First-principles data

Cs₂P₂SO₅ (space group Imm2), under biaxial strain of +2% in the (001) plane, other dimensions fixed
functional: r2SCAN meta-GGA
strain energy Es: 2.015 meV per atom
mean in-plane stress (negative in compression): 0.648 GPa